Computed values

Within r²SCAN+rVV10, a free-standing (001) film of 6 cation layers cut from monoclinic (P21/c) HfO2 (2×1 cell, bare) (remark: not checked against measurements) is found to have a γ_surf (mean of both faces) of 2.03 J/m², an energy above the bulk monoclinic (P21/c) polymorph of 557.6 meV per cation and a size of the vacuum-level shift from one face to the other of 0.00 eV. Within PBEsol on r²SCAN+rVV10 geometries, a free-standing (100) film of 5 cation layers cut from antipolar orthorhombic (Pbca) Hf0.5Zr0.5O2 (indexed on a 10.0 × 5.2 × 5.1 Å cell, Hf and Zr in alternate planes, bare) (remark: not checked against measurements) is found to have a γ_surf (mean of both faces) of 1.93 J/m², an energy above the bulk monoclinic (P21/c) polymorph of 678.1 meV per cation, a parent bulk phase energy with the monoclinic (P21/c) bulk set to zero of 40.9 meV per cation and a size of the vacuum-level shift from one face to the other of 0.30 eV. a substrate-free ZrO2 film 6 cation layers thick, cut parallel to the (100) plane of the monoclinic P21/c crystal (bare) was studied in HSE06 on r²SCAN+rVV10 geometries (remark: not checked against measurements), where its γ_surf (mean of both faces) equals 1.62 J/m², its energy above the bulk monoclinic (P21/c) polymorph equals 468.0 meV per cation and its size of the vacuum-level shift from one face to the other equals 0.00 eV.